{"formula": "orthorhombic Mg₂Zn₅O₇", "sg": "Imm2", "case": "Imm2 order with 48% unlike pairs", "xc": "r²SCAN", "total energy with respect to the Imm2 configuration with 29% unlike-atom pairs [meV/atom]": -2.982}
{"formula": "orthorhombic Ga₅Al₂N₇", "sg": "Imm2", "case": "Imm2 order with 43% unlike pairs", "xc": "HSE", "remark": "doubtful: it includes the strain energy of another functional's geometry", "total energy with respect to the Imm2 configuration with 29% unlike-atom pairs [meV/atom]": -1.113}